First-principles data

HSE06 + SOC run on MgZnSe2 (space group P3m1, No. 156), holes finished: S (600 K, doping 1e+18 cm⁻³) = 626 μV K⁻¹, S (600 K, doping 1e+19 cm⁻³) = 429 μV K⁻¹, S (600 K, doping 1e+20 cm⁻³) = 242 μV K⁻¹, S (600 K, doping 1e+21 cm⁻³) = 90 μV K⁻¹
r2SCAN run on TeOF2 (space group P21) finished: computed E_g (nonpolar reference) = 4.08 eV
r²SCAN + SOC run on Sr2Ag2ZrS5 (space group C2/m, No. 12) (remark: The undoped crystal's own electrons and holes change the coefficient by 10 μV/K or more up to 10¹⁸ per cm³ at 600 K and up to 10¹⁹ at 900 K, and the second set's often at heavier doping and lower temperature too. Those values, of which some even have their sign reversed, hang on the gap, and on giving electrons and holes the same relaxation time. r2SCAN usually makes a gap too narrow. HSE06 gives these bands a gap of 1.16 eV) finished: electrical conductivity per relaxation time σ/τ of the undoped material in its most conductive direction at room temperature = 2.6e-05 ×10¹⁸ per Ω m s, electrical conductivity per relaxation time σ/τ of the undoped material in its most conductive direction at 600 K = 0.027 ×10¹⁸ per Ω m s, electrical conductivity per relaxation time σ/τ of the undoped material in its most conductive direction at 900 K = 0.36 ×10¹⁸ per Ω m s, relaxation-time-normalized conductivity at room temperature (undoped, second-highest principal value) = 8.7e-06 ×10¹⁸ per Ω m s, relaxation-time-normalized conductivity at 600 K (undoped, second-highest principal value) = 0.0080 ×10¹⁸ per Ω m s, relaxation-time-normalized conductivity at 900 K (undoped, second-highest principal value) = 0.092 ×10¹⁸ per Ω m s
r2SCAN run on chalcopyrite GaAlP2 (remark: signs depend on the cell's orientation) finished: NLO coefficient d14 = 27.4 pm/V